Calculated properties

Within ωB97M-V//ωB97X-D3(BJ), dissociative electron capture by gaseous InCl(AsH3) to give In(AsH3)⁻ and atomic chlorine (remark: not checked against measurements) is found to have a minimum energy thermochemically required for the reaction at 0 K of 4.20 eV.